Computed values

TlGe2Se4 [Cm] by r2SCAN+rVV10 -> mean Bader charge (Tl) 0.60 e, mean Bader charge (Ge) 0.93 e, mean Bader charge (Se) -0.62 e
ZrVFe [Imma] by r2SCAN -> elastic constant (C44) 64.6 GPa, elastic constant (C55) 71.4 GPa, elastic constant (C66) 59.8 GPa
KPS$_4$Sn [P2$_1$/c] by r2SCAN -> hole mass (at 25° from the normal to the ab plane) 0.83 m_e, hole mass (at 7° from [10−1]) 3.6 m_e, hole mass (along b) 5.0 m_e
Au$_2$CaP$_4$ [Fddd] by r2SCAN -> energy of formation -0.44 eV/atom
CuOScTe [P4/nmm] by r2SCAN -> gap slope with pressure 30.4 meV/GPa, theoretical gap slope with log volume -2.69 eV, theoretical least direct gap slope with log volume -4.52 eV, hydrostatic bulk modulus 88.6 GPa
BiCsN [C2/m] by r2SCAN+rVV10 -> mean Bader charge (Cs) 0.72 e, mean Bader charge (Bi) -0.52 e, mean Bader charge (N) -0.20 e
O$_3$SiSn [P2/c] by HSE06 -> theoretical least direct gap 3.45 eV, theoretical band gap with spin-orbit coupling 3.44 eV, theoretical least direct gap with spin-orbit coupling 3.44 eV
TcC$_4$H$_6$S$_4$ [C2/m] by r2SCAN+rVV10 -> elastic constant (C46) 0.1 GPa
AlHTe [P1] by r2SCAN + spin-orbit coupling -> valence spin splitting 0.00 meV, conduction spin splitting 110 meV
Nb4MoRh [P2/m] by r2SCAN -> mean Bader charge (Nb) 0.48 e, mean Bader charge (Mo) -0.63 e, mean Bader charge (Rh) -1.30 e
La$_3$MoO$_6$ [R-3] by r2SCAN+U -> largest spin moment within a sphere 1.86 μB
Br$_5$ClK$_2$Tc [I4mm] by r2SCAN + spin-orbit coupling -> magnetic anisotropy constant 0.30 MJ/m³, magnetic anisotropy energy 0.50 meV per magnetic atom
FOTl$_3$ [P2$_1$/m] by r2SCAN+rVV10 -> electron mass within layers 0.35 m_e, electron density of states mass 2.3 m_e, effective density of conduction states at 300 K 9e+19 per cm³, distance to the next conduction band 0.04 eV, hole mass 0.67 m_e, hole mass within layers 0.93 m_e
Hf2Fe3Co [R-3m] by r2SCAN -> shear modulus 88.1 GPa, Young's modulus 224 GPa, Poisson ratio 0.27, density 11.3 g/cm³, hydrostatic bulk modulus 162 GPa, universal anisotropy index 0.21
K2WCl6 [C2/m] by r2SCAN+U+rVV10 -> field gradient Vzz (K) -0.32 ×10²¹ V/m², field gradient's asymmetry (K) 0.63, quadrupole coupling size (K) 0.464 MHz, highest NQR line (K) 0.246 MHz, field gradient Vzz (W) -27.0 ×10²¹ V/m², field gradient's asymmetry (W) 0.83
MgScSn$_3$ [Pbcm] by r2SCAN -> states at the Fermi level per eV per atom of its element (Sc 3d) 0.65, states at the Fermi level per eV per atom of its element (Sn 5s) 0.054, states at the Fermi level per eV per atom of its element (Sn 5p) 0.42
Mg$_8$Pd [I4/mmm] by r2SCAN -> mean Bader basin volume (Mg) 14.9 Å³, mean Bader basin volume (Pd) 55.9 Å³
Ti2ZnC [P63/mmc] by r2SCAN -> mean Bader charge (Ti) 1.48 e, mean Bader charge (Zn) -0.89 e, mean Bader charge (C) -2.07 e
Ge$_5$S$_4$Se [C2/m] by r2SCAN -> bulk modulus 54 GPa
tungsten bronze Ba$_2$NaNb$_5$O$_{15}$ [P4bm] by r2SCAN shifted to the HSE06 gap -> onset of direct absorption at 1 per μm 4.49 eV, theoretical onset above band gap 0.46 eV, onset of direct absorption at 10 per μm 4.76 eV, direct absorption at 589 nm 0.00 per μm, efficiency of an ideal solar cell 0.5 μm thick by direct absorption 0.0 %
Fe$_5$NiRh$_2$ [I4/mmm] by r2SCAN -> site moments (Ni) 0.97 μB, site moments (Rh) 1.00 μB
LaNi4Cu8 [I4/mmm] by r2SCAN -> states at the Fermi level 0.50 per eV per atom
BaPt$_2$Se$_3$ [P4$_1$2$_1$2] by r2SCAN+rVV10 -> hole mass (in the ab plane) 2.6 m_e, hole mass (along c) 2.7 m_e
Rh8Zn [I4/mmm] by r2SCAN (remark: metallic, and in good metals electrons carry most of the heat) -> bulk over shear modulus 2.04, longitudinal sound speed 5.83 km/s, transverse sound speed 3.17 km/s, mean sound speed 3.54 km/s, Debye temperature 440 K, minimum lattice thermal conductivity 1.2 W/(m K)